First-principles data

cubic Rh in Fm-3m, substitutional Cd (CdRh) | DFT-r2SCAN (remark: not checked against measurements) | heat of solution of Cd from bulk cadmium: 0.36 eV
cubic Mo<sub>3</sub>Al in Pm-3n, Ti replacing Mo (TiMo) | RPBE on r2SCAN geometries (remark: not checked against measurements) | solution energy of Ti relative to bulk Ti and bulk Mo: -0.36 eV
hexagonal TaN in P-6m2, Re interstitial (Re<sub>i</sub>) | optB86b-vdW on r2SCAN geometries (remark: not checked against measurements) | heat of solution of Re from bulk rhenium: 13.54 eV
RuTi in Pm-3m, Os on Ru's site | optB86b-vdW on r2SCAN geometries (remark: not checked against measurements) | solution energy of Os relative to bulk Os and bulk Ru: 0.07 eV
hexagonal NbN in P-6m2, O interstitial (O<sub>i</sub>), most stable site, O next to 3 Nb and 6 N, O taken from O2 gas | PBEsol on rescaled r2SCAN geometries (remark: not checked against measurements) | solution energy E<sub>sol</sub> excluding zero-point energy: 0.38 eV | ZPE-corrected solution energy (ZPE from r2SCAN): 0.46 eV
Ti5Si3 in P63/mcm, La on Ti's site, the lowest of the inequivalent sites | RPBE on r2SCAN geometries (remark: not checked against measurements) | solution energy of La relative to bulk La and bulk Ti: 2.21 eV
tetragonal Nb<sub>4</sub>N<sub>3</sub> in I4/mmm, Mn replacing N (MnN), the lowest of the inequivalent sites, rich limits set by the pure elements or spontaneous vacancies, ignoring other compounds | RPBE on r2SCAN geometries (remark: not checked against measurements) | solution energy of Mn under Nb-rich conditions, relative to bulk Mn: 3.61 eV | solution energy of Mn under N-rich conditions, relative to bulk Mn: 5.44 eV
cubic Pd in Fm-3m, F bound to a monovacancy, F next to 12 Pd, including the vacancy's formation, F taken from HF with release of H2 | DFT-r2SCAN (remark: not checked against measurements; run without spin, though r2SCAN would give the crystal moments) | solution energy E<sub>sol</sub> excluding zero-point energy: 2.68 eV | solution energy E<sub>sol</sub> including zero-point energy: 2.59 eV